Simulation summary

* neutral Zr–O bond hydrolysis in Zr(OH)3–OZr(OH)3 (ZrO2 cluster model) in water, 2 extra explicit H2O, pure water, hydrolysis reaction: LC-ωPBE-D3(BJ)/SMD//B3LYP-D4 (remark: this method missed its lab check; includes the metal's uptake of water; the metal may hold too few waters; forms with a further bridge, which can be much lower, were left out) relative Gibbs energy of the pre-reactive complex (25 °C, separated reactants as zero) -60.4 kJ mol⁻¹, ΔGPC relative to isolated reactants (T = 25 °C) -11.9 kJ mol⁻¹
* aqueous oxidation of the Si-H bond of SiH2(CH3)-H (a cluster model of hydrogen-rich SiC or SiCO) by H2O2, one-step oxidation pathway at c_etchant = 1 M, model with 3 additional explicit H₂O: r²SCAN-D4/SMD//B3LYP-D4 (remark: this method missed its lab check) relative Gibbs energy of the pre-reactive complex (25 °C, separated reactants as zero) 27.1 kJ mol⁻¹, Gibbs energy of activation Δ‡G at 25 °C referenced to the separated reactants (Si–O and H–O bond making, Si–H and O–O bond breaking) 104.9 kJ mol⁻¹, ΔGPC relative to isolated reactants (T = 25 °C) -404.9 kJ mol⁻¹
* aqueous-phase F⁻ attack that cleaves the Si–N bond of the SiN_x model cluster SiF3-NHSiH3, explicit solvation by 6 further H2O, 1 mol dm⁻³ etchant, by an associative mechanism: ωB97M-V/C-PCM//B3LYP-D4 (remark: this method missed its lab check) relative Gibbs energy of the pre-reactive complex (25 °C, separated reactants as zero) 22.8 kJ mol⁻¹, Gibbs free energy of the first transition state (Si-F bond formation) relative to the separated reactants at 25 °C 28.6 kJ mol⁻¹, relative free energy ΔG of the adduct IM1 at 25 °C (separated reactants taken as zero) -34.5 kJ mol⁻¹, Gibbs free energy change ΔG on going from the separated reactants to the second TS (Si–O bond formation) at 25 °C -8.4 kJ mol⁻¹, ΔG of the second intermediate vs. separated reactants (adduct, 25 °C) -10.0 kJ mol⁻¹, G_rel of the 3rd TS (H transfer, T = 25 °C, zero at separated reactants) -0.4 kJ mol⁻¹